ordered Sc0.5Ga0.5N [R-3m, No. 166] was studied in DFT-LDA, where its calculated smallest direct gap equals 2.788 eV.
Ge1 Pb3 S3 Se1 [Pmmm, No. 47] was studied in r2SCAN meta-GGA, where its calculated smallest direct gap equals 0.199 eV.
Within DD-RSH-CAM, Ga2 In1 N3 [I-4m2, No. 119] ([001] axis strained uniaxially by +1.5%) (remark: doubtful: the k-mesh, or the interpolation on it, may be too coarse) is found to have a calculated smallest direct gap of 1.749 eV.
Within mBJ, monoclinic magnesium tungstate (+2% equibiaxial strain in (001), other strain components zero) is found to have a calculated smallest direct gap of 4.680 eV. When unstrained MgWO4 (wolframite, P2/c) is measured, the band gap is 4.06 eV (direct, optical absorption).
Within HSE06 hybrid DFT, scheelite-type strontium molybdate is found to have a calculated smallest direct gap of 5.221 eV.
Mg5CdZn2O8 [P4/mmm] was studied in DFT (PBEsol), where its calculated smallest direct gap equals 2.483 eV.
Within DFT-LDA, ordered Cs0.5K0.5Br [R-3m, No. 166] (pressure: 3 GPa) is found to have a calculated smallest direct gap of 4.636 eV.
Rb4HCl3 [Cmmm] (at 6 GPa) was studied in M11, where its calculated smallest direct gap equals 9.659 eV.